Calculations on monoclinic Ru$_{2}$Nb$_{2}$C$_{3}$ in C2/m with r2SCAN meta-GGA yield a shortest C–neighbor distance in the first coordination shell of 2.047 Å and a first-shell C bond distance (max.) of 2.252 Å.